DFT results

Within r²SCAN, Br5NiRb2(1 0 0) surface in No. 107 (18.6 Å thin film) is found to have an ionization energy of 6.46 eV.